Formula	Case	Theory	Remark	ETS relative to the separated reactants [eV]	Activation energy Ea referenced to the adsorbed state [eV]	Reaction energy before product desorption, relative to the separated reactants [eV]	Energy of the separated products relative to the separated reactants [eV]
a-HfO2 with an OH site density of 6.7 sites/nm²	reaction O-[C3H9Si]* + InCp → O-In* + [C3H9Si]C5H5 (InCp = (cyclopentadienyl)indium) at a full inhibitor layer of (dimethylamino)trimethylsilane (bound by SiMe3(NMe2) + H* → SiC3H9* + C2H7N; 2.5 per nm²), less one molecule per cell,, 1.19 nm² supercell	HSE06-D3(BJ)//r²SCAN+rVV10	not checked against measurements; one patch of a glass that a learned potential made	1.91	2.82	0.84	1.55